Simulation summary

r²SCAN shifted to the HSE06 gap run on Ca3ZrSi2O9 (P21/c) finished: direct optical absorption onset E_onset at 1 μm⁻¹ = 6.55 eV, theoretical onset energy in excess of the band gap E_g = 0.22 eV, direct optical absorption onset E_onset at 10 μm⁻¹ = 6.89 eV, α_dir(589 nm) = 0.00 per μm, ideal solar cell efficiency for a 0.5 μm thick absorber with direct absorption only = 0.0 %
r²SCAN shifted to the HSE06 gap run on Sr₂OClF (C2/m) finished: direct optical absorption onset E_onset at 1 μm⁻¹ = 4.86 eV, theoretical onset energy in excess of the band gap E_g = 0.33 eV, direct optical absorption onset E_onset at 10 μm⁻¹ = 6.33 eV, α_dir(589 nm) = 0.00 per μm, ideal solar cell efficiency for a 0.5 μm thick absorber with direct absorption only = 0.0 %
r²SCAN shifted to the HSE06 gap run on Sr₂CuF₆ (Pba2) finished: direct optical absorption onset E_onset at 1 μm⁻¹ = 4.58 eV, theoretical onset energy in excess of the band gap E_g = 0.02 eV, direct optical absorption onset E_onset at 10 μm⁻¹ = 7.91 eV, α_dir(589 nm) = 0.00 per μm, ideal solar cell efficiency for a 0.5 μm thick absorber with direct absorption only = 0.0 %
r²SCAN+U+rVV10 shifted to the HSE06 gap run on KMnCrCl₅ (C2/c) finished: direct optical absorption onset E_onset at 1 μm⁻¹ = 4.37 eV, theoretical onset energy in excess of the band gap E_g = 1.28 eV, direct optical absorption onset E_onset at 10 μm⁻¹ = 5.32 eV, α_dir(589 nm) = 0.00 per μm, ideal solar cell efficiency for a 0.5 μm thick absorber with direct absorption only = 0.9 %
r²SCAN+rVV10 shifted to the HSE06 gap run on C₈H₂₄Cl₄N₂Pb (Cmc2₁) finished: direct optical absorption onset E_onset at 1 μm⁻¹ = 4.05 eV, theoretical onset energy in excess of the band gap E_g = 0.02 eV, direct optical absorption onset E_onset at 10 μm⁻¹ = 4.70 eV, α_dir(589 nm) = 0.00 per μm, ideal solar cell efficiency for a 0.5 μm thick absorber with direct absorption only = 0.0 %
r²SCAN shifted to the HSE06 gap run on CsO₃ (caesium ozonide) (P2₁/c) finished: direct optical absorption onset E_onset at 1 μm⁻¹ = 3.36 eV, theoretical onset energy in excess of the band gap E_g = 0.11 eV, direct optical absorption onset E_onset at 10 μm⁻¹ = 3.42 eV, α_dir(589 nm) = 0.00 per μm, ideal solar cell efficiency for a 0.5 μm thick absorber with direct absorption only = 0.6 %
r²SCAN+rVV10 shifted to the HSE06 gap run on CsInCl₄ (I4₁/a) finished: direct optical absorption onset E_onset at 1 μm⁻¹ = 5.31 eV, theoretical onset energy in excess of the band gap E_g = 0.03 eV, direct optical absorption onset E_onset at 10 μm⁻¹ = 5.73 eV, α_dir(589 nm) = 0.00 per μm, ideal solar cell efficiency for a 0.5 μm thick absorber with direct absorption only = 0.0 %
r²SCAN shifted to the HSE06 gap+SOC run on BiTiNbO₆ (P1) finished: direct optical absorption onset E_onset at 1 μm⁻¹ = 3.77 eV, theoretical onset energy in excess of the band gap E_g = 0.28 eV, direct optical absorption onset E_onset at 10 μm⁻¹ = 4.00 eV, α_dir(589 nm) = 0.00 per μm, ideal solar cell efficiency for a 0.5 μm thick absorber with direct absorption only = 0.4 %
r²SCAN+U shifted to the HSE06 gap run on Ca₅MnO₆ (C2/m) finished: direct optical absorption onset E_onset at 1 μm⁻¹ = 5.43 eV, theoretical onset energy in excess of the band gap E_g = 0.98 eV, direct optical absorption onset E_onset at 10 μm⁻¹ = 5.88 eV, α_dir(589 nm) = 0.00 per μm, ideal solar cell efficiency for a 0.5 μm thick absorber with direct absorption only = 0.0 %
r²SCAN+U shifted to the HSE06 gap run on MgNi₂WO₆ (R3) finished: direct optical absorption onset E_onset at 1 μm⁻¹ = 3.83 eV, theoretical onset energy in excess of the band gap E_g = 0.04 eV, direct optical absorption onset E_onset at 10 μm⁻¹ = 3.99 eV, α_dir(589 nm) = 0.00 per μm, ideal solar cell efficiency for a 0.5 μm thick absorber with direct absorption only = 0.2 %
r²SCAN shifted to the HSE06 gap run on kieserite-type ZnSeO₄·H₂O finished: direct optical absorption onset E_onset at 1 μm⁻¹ = 5.96 eV, theoretical onset energy in excess of the band gap E_g = 0.85 eV, direct optical absorption onset E_onset at 10 μm⁻¹ = 6.54 eV, α_dir(589 nm) = 0.00 per μm, ideal solar cell efficiency for a 0.5 μm thick absorber with direct absorption only = 0.0 %
r²SCAN shifted to the HSE06 gap run on Na₅Ho₄Si₄O₁₆F (I4̄) (remark: 4f levels left out) finished: direct optical absorption onset E_onset at 1 μm⁻¹ = 7.04 eV, theoretical onset energy in excess of the band gap E_g = 0.34 eV, direct optical absorption onset E_onset at 10 μm⁻¹ = 7.83 eV, α_dir(589 nm) = 0.00 per μm, ideal solar cell efficiency for a 0.5 μm thick absorber with direct absorption only = 0.0 %